Simulation summary

| Crystal | System | Theory | Remark | Energy of the solute at its most stable segregation site minus that on a substitutional site in bulk RuAl [eV] |
|---|---|---|---|---|
| Mo substituting for Al at the Σ5 (210)[001] symmetric tilt grain boundary in CsCl-type RuAl | one solute atom per 1.19 nm² | RPBE | not checked against measurements | -0.05 |
| Ti substituting for Al at the coincidence interface of RuAl(110) with Ti-terminated TiN(111) | areal solute density 1/1.64 nm⁻², commensurate 13:21 surface cells, θ = 11.3°, ε(TiN) = 1.7%, -1.2% | RPBE | not checked against measurements; an idealized interface, with no sites tried inside the TiN | 0.01 |